Calculated properties

HInS2 (R3m) / GGA-PBEsol / ΔHf: -0.4 eV atom⁻¹
GaTe (gallium telluride) (R3m) / DFT-LDA (remark: doubtful: it includes the strain energy of another functional's geometry) / ΔHf: -0.3 eV atom⁻¹ [observed: GaTe (C2/m): formation enthalpy -78 kJ/mol (298 K, calorimetry)]
intermetallic CaIrSn (P4/nmm), (001)-plane biaxial strain: +3%, cell clamped out of plane / HSE06 hybrid DFT / electronic DOS in a window of about ±0.2 eV centered on the Fermi energy: 0.386 states/eV per atom / strain-induced change in total energy: 25.17 meV/atom / mean in-plane stress (negative in compression): 5.423 GPa
Hg3S2Se (C2/c) / GGA-PBEsol / bulk modulus K: 21 GPa
InGa4AsBi4 (R3m) / GGA-PBEsol / computed band gap: 0.0 eV
Ga5P2As3 (I-4m2) / MACE-MPA-0 (machine-learned potential) / ΔHf: -0.4 eV atom⁻¹
intermetallic TaMo5 (Cmmm) / SevenNet-l3i5 (machine-learned potential) / lowest zone-center optical phonon frequency (negative if imaginary): 106.1 cm^-1
intermetallic Rh3PtGa2 (P2/m) / HSE06 hybrid DFT / Debye temperature derived from elastic moduli: 357.7 K
SnCl3Br (Pmn2_1), 3 GPa / HSE06+D3 / volume per atom: 28 Å³ per atom
HgP2 (mercury phosphide) (P6_3/mmc), 8 GPa / HSE06+D3(BJ) (remark: doubtful: it relaxed to a cell whose proportions differ from the given one's by over 8%; without LO-TO splitting) / top zone-centre optical mode: 519 cm^-1
MgMn2Zn4O7 (magnesium manganese zinc oxide) (R3m), cell parameters taken from MgCd2Zn4O7 / PBEsol+DMFT / largest persistent d-electron local moment in the paramagnet: 4.826 μ_B / maximum instantaneous local moment of a d shell: 4.844 μ_B
ZrAuCl6 (zirconium gold chloride) (P-1), -3% biaxial strain parallel to (010) / r²SCAN+D3(BJ) / lowest zone-center optical phonon frequency (negative if imaginary): 59.99 cm^-1
SnB2O3Br2 (P31m) / vdW-DF2 / ΔHf: -1.6 eV atom⁻¹
Al2TeSe4 (I4/m), at 1.5 GPa / r2SCAN meta-GGA (remark: without LO-TO splitting) / top zone-centre optical mode: 424 cm^-1
Co4HfNbSi4 (cobalt hafnium niobium silicide) (Cmmm), under uniaxial strain of +0.8% in the [100] direction / r2SCAN meta-GGA / electronic DOS in a window of about ±0.2 eV centered on the Fermi energy: 0.423 states/eV per atom / strain-induced change in total energy: 0.903 meV/atom / longitudinal stress in uniaxial tension (+) or compression (−): 2.728 GPa
Co2NiAl3 (P4/mmm) / GGA-PBEsol / volume per atom: 11 Å³ per atom
orthorhombic SiS2 / HSE06+D3 / computed lowest direct bandgap: 4.499 eV
intermetallic MgPd2Ag3 (P6/mmm) / HSE06 hybrid DFT / lowest zone-center optical phonon frequency (negative if imaginary): -62.71 cm^-1
TaB2 (tantalum boride) (Pmmn) / BEEF-vdW / computed band gap: 0.0 eV [observed: TaB2 (phase not stated): band gap 0 eV (metallic, no gap)]
CaAgCuSi2 (calcium silver copper silicide) (I-4m2) / HSE06 hybrid DFT / electronic DOS in a window of about ±0.2 eV centered on the Fermi energy: 0.250 states/eV per atom
ScAlCO (P63mc), -0.8% uniaxial strain along [1-100] / PET-MAD-S 1.6 (machine-learned potential) / strain-induced change in total energy: 0.644 meV/atom / longitudinal stress in uniaxial tension (+) or compression (−): -2.323 GPa
ZrSn2S3Se3 (P3m1), -0.75% uniaxial strain along [11-20] / PET-MAD-S 1.6+D3(BJ) (machine-learned potential) / volume per atom: 24 Å³ per atom
InGa3PSb2As (Pmm2), -1% uniaxial strain along [001] / HSE06 hybrid DFT / lowest zone-center optical phonon frequency (negative if imaginary): 58.26 cm^-1
NiAs-type AlP (P63/mmc), at 4 GPa / r2SCAN meta-GGA / lattice constant a: 3.557 angstrom / c: 5.650 angstrom / D_calc: 3.110 g/cm3 / average nearest-neighbor distance: 2.492 angstrom / smallest first-neighbour distance of aluminum: 2.492 angstrom / longest Al–X distance (X = first-shell neighbor): 2.492 angstrom [observed: AlP (sphalerite, F-43m) at ambient pressure: density 2.36 g/cm³ (X-ray density)]
intermetallic HfCu2 (P6/mmm) / HSE06 hybrid DFT / volume per atom: 15 Å³ per atom
intermetallic TiCd2 (P6/mmm) / optB86b-vdW+SOC / computed band gap: 0.0 eV
MgTiAuAg (F-43m) / rVV10 (remark: without LO-TO splitting) / top zone-centre optical mode: 243 cm^-1
Pb4CdS3Se2 (I4mm) / DFT-LDA / volume per atom: 25 Å³ per atom
BaAg2SiSe2S2 (Fmm2) / HSE06 hybrid DFT (remark: doubtful: the cell and its end members may not have kept one structure) / energy relative to the composition-weighted average of BaAg2SiSe4 and BaAg2SiS4 in their I-42m forms: 5.794 meV/atom
Mg2GeSiAs4 (I-4) / CAM-B3LYP / bulk modulus K: 66 GPa
intermetallic Hf2PtNi (Amm2) / GGA-PBEsol / lowest zone-center optical phonon frequency (negative if imaginary): 97.84 cm^-1
NaLaAuSb (sodium lanthanum gold antimonide) (F-43m) / SCAN / volume per atom: 26 Å³ per atom